First-principles data

[HSE06] one Si atom moving along the O-Sn-O linkage, where tin substitutes for Si⁴⁺, around site 18 at the interface between (110) silicon and SiO2 (model D, Si-O-Si angles 130° and 127°): formation energy referenced to the atom in crystalline Si = 2.06 eV, E_final − E_initial for the jump = 0.276 eV
[PET-MAD (a learned potential)] O* on the Mg(0001)-supported Al monolayer with -4.8% applied strain: ΔE_ads(O, θ = 1/4 ML) = -5.33 eV, E_ads(O) from 1/4 to 1/2 ML = -5.77 eV, oxygen adsorption energy for the coverage step from 1/2 to 1 ML = -6.38 eV, O–surface stretching frequency at 1/4 ML = 285 1/cm
[HSE06 (our DFT code)] adsorbed oxygen on a single-layer Al skin on Pt(111): ΔE_ads(O, θ = 1/4 ML) = -4.57 eV, E_ads(O) from 1/4 to 1/2 ML = -4.95 eV, oxygen adsorption energy for the coverage step from 1/2 to 1 ML = -5.39 eV, adsorption-induced work-function shift ΔΦ at θ = 1/4 ML = 0.09 eV
[HSE06 (CP2K, on a learned potential's structure)] one sulfur atom moving along the Ge-Si¹⁺-O linkage (Si⁰ replaced by Ge) at the interface between Si(110) and SiO2 (model C, entry 45, 2.39 Å Si-Si bond, 141° Si-O-Si angle): E_final − E_initial for the jump = 1.68 eV, E_mig = 2.05 eV
[LDA (SIESTA, on a learned potential's structure, single-ζ)] a (10-11) grain boundary in Ru with O in hole 1 and C in hole 2: area-specific resistance = 1.048 fΩ m²
[HSE06 (CP2K, on a learned potential's structure)] As hopping along Si⁰-Si²⁺-O at a Si(111)/SiO2 interface, model A (entry 8: Si-Si 2.41 Å, Si-O-Si 130°): formation energy referenced to the atom in crystalline Si = 1.39 eV, E_final − E_initial for the jump = 1.24 eV
[PET-MAD (a learned potential)] potassium hopping along O-Si⁴⁺-O at the -2.4%-strained Si(111)/SiO2 interface (model A, around site 22, Si-O-Si bond angles of 141° and 128°): formation energy referenced to the atom in crystalline Si = -7.43 eV, E_final − E_initial for the jump = 4.36 eV
[PET-MAD (a learned potential)] oxygen on +5.4%-strained Ir_ML/Pd/Cu(111): ΔE_ads(O, θ = 1/4 ML) = -3.53 eV, E_ads(O) from 1/4 to 1/2 ML = -2.64 eV, oxygen adsorption energy for the coverage step from 1/2 to 1 ML = -0.793 eV, O–surface stretching frequency at 1/4 ML = 564 1/cm
[PET-MAD (a learned potential)] C-doped Ru (21-30) GB (substitutional, tight site, 2× cell): segregation energy normalised per defect = -0.46 eV, GB expansion e_GB = 0.322 angstrom
[r2SCAN (VASP, unrelaxed, k points: 4)] As in a void of the film (site 1, with 3 Ti and 5 Ge as neighbours) at a contact of amorphous Ti0.50Ge0.50 on Ge, sample 1: E_seg relative to the bulk = 0.396 eV, ΔSBH for electrons = -0.0441 eV
[HSE06] Si(110)/SiO2 interface structure D with F moving along Si³⁺-O-Si³⁺ (across site 13, θ(Si-O-Si) = 137°): formation energy referenced to the atom in crystalline Si = -2.17 eV, E_final − E_initial for the jump = 0.278 eV, E_mig = 2.98 eV
[HSE06+SOC] Se_Ge at the a-Ti0.33(Si,Ge)0.67/Si0.5Ge0.5 contact (plane 5, site 3, 1 Ge + 3 Si neighbours, sample 4): E_seg relative to the bulk = -0.343 eV, ΔSBH for electrons = -0.553 eV
[r²SCAN] second configuration of the Cu Σ19(116) GB with interstitial O at site 1: segregation energy normalised per defect = -0.911 eV, specific grain-boundary energy = 0.467 J/m^2, GB expansion e_GB = 0.354 angstrom, area-specific resistance = 0.3243 fΩ m²
[HSE06+SOC] tin dopant occupying germanium site 4, surrounded by 2 Ti, 3 Ge and 1 Si, in the film of an a-Ti0.33(Si,Ge)0.67-on-Si0.5Ge0.5 contact (sample 4): E_seg relative to the bulk = -0.522 eV, ΔSBH for electrons = -0.0251 eV
[HSE06 (CP2K, on a learned potential's structure)] O hopping along Ge(for Si⁴⁺)-BH(for O)-Si⁴⁺ in amorphous SiO2, model C (across 46: Si-O-Si 162°): formation energy referenced to the atom in crystalline Si = 0.779 eV, E_final − E_initial for the jump = -1.70 eV
[PET-MAD (a learned potential)] H-decorated Σ3(111) GB in Rh (interstitial position 1): segregation energy normalised per defect = -0.0287 eV, specific grain-boundary energy = -0.0259 J/m^2, GB expansion e_GB = 0.258 angstrom